| Crystal | Symmetry | Case | Method | Remark | Smallest-magnitude principal value of the ²⁷Al hyperfine tensor [MHz] | Intermediate-magnitude principal value of the ²⁷Al hyperfine tensor [MHz] | Largest-magnitude principal component of A(²⁷Al) [MHz] |
|---|---|---|---|---|---|---|---|
| aluminum nitride AlN | - | Pt replacing Al, charge +1, spin 1, about C3v symmetry, nucleus: Al with 4 N at 1.87 to 1.89 Å, 3.18 Å from the atom with the most spin, mean of 6 alike | hybrid DFT (HSE06) | the isotropic part lacks core polarization | 1.55 | 2.13 | 4.42 |
| α-Al2O3 | R-3c | Cl on O's site next to F on O's site, charge +1, spin 1/2, about C1 symmetry, nucleus: Al with 4 O at 1.77 to 2.01 Å and 1 Cl at 2.18 Å, 2.56 Å from the atom with the most spin | hybrid DFT (HSE06) | this charge is never the stable one; the isotropic part lacks core polarization | 471 | 472 | 547 |